First-principles data

- O₉TiV₃ [Cc]: r2SCAN+U density 2.85 g/cm³, energy above competing phases 46 meV/atom